First-principles data

* Zr5Ti7O24 [Pc]: r²SCAN average Bader charge of Zr 2.71 e, average Bader charge of Ti 2.36 e, average Bader charge of O -1.25 e
* Rb2SnBr2Cl4 [#139]: r2SCAN+rVV10 average Bader charge of Rb 0.88 e, average Bader charge of Sn 2.02 e, average Bader charge of Br -0.58 e, average Bader charge of Cl -0.66 e
* W2Mn3Fe intermetallic [#194]: r²SCAN average Bader charge of W 0.11 e, average Bader charge of Mn 0.06 e, average Bader charge of Fe -0.39 e
* α-cesium pentaborate: r²SCAN average Bader charge of Cs 0.92 e, average Bader charge of B 2.43 e, average Bader charge of O -1.64 e
* CaNi2Sb2 [C2/m]: r²SCAN average Bader charge of Ca 1.43 e, average Bader charge of Ni -0.32 e, average Bader charge of Sb -0.39 e
* C12H15NO8S [#4]: r2SCAN+rVV10 average Bader charge of C 0.54 e, average Bader charge of H 0.07 e, average Bader charge of O -1.20 e, average Bader charge of N -1.22 e, average Bader charge of S 3.22 e
* Hf4Ni15Sn [P4/mmm]: r²SCAN average Bader charge of Hf 1.60 e, average Bader charge of Ni -0.46 e, average Bader charge of Sn 0.55 e
* V2CoNi6 intermetallic [#69]: r²SCAN average Bader charge of V 1.06 e, average Bader charge of Co -0.23 e, average Bader charge of Ni -0.32 e
* Nb2Cr3Si [P63/mmc]: r²SCAN average Bader charge of Nb 0.81 e, average Bader charge of Cr -0.16 e, average Bader charge of Si -1.14 e
* Cu9Al2Ge (copper aluminum germanide) [#123]: r²SCAN average Bader charge of Cu -0.34 e, average Bader charge of Al 1.61 e, average Bader charge of Ge -0.13 e
* Zr2Pd2SnGe (zirconium palladium tin germanide) [#6]: r²SCAN average Bader charge of Zr 1.70 e, average Bader charge of Pd -1.34 e, average Bader charge of Sn -0.23 e, average Bader charge of Ge -0.48 e
* Ti3Te2Se2 [C2/m]: r²SCAN average Bader charge of Ti 1.43 e, average Bader charge of Te -0.99 e, average Bader charge of Se -1.15 e
* Hf3RhPd2Al3 intermetallic [#189]: r²SCAN average Bader charge of Hf 1.65 e, average Bader charge of Rh -3.45 e, average Bader charge of Pd -2.60 e, average Bader charge of Al 1.24 e
* TlSrPSe4 [#11]: r2SCAN+rVV10 average Bader charge of Tl 0.62 e, average Bader charge of Sr 1.53 e, average Bader charge of P 0.51 e, average Bader charge of Se -0.67 e
* TiTaSi (titanium tantalum silicide) [#70]: r²SCAN average Bader charge of Ti 1.17 e, average Bader charge of Ta 0.31 e, average Bader charge of Si -1.48 e
* C3H3F3LiNO3S [#14]: r2SCAN+rVV10 average Bader charge of F -0.67 e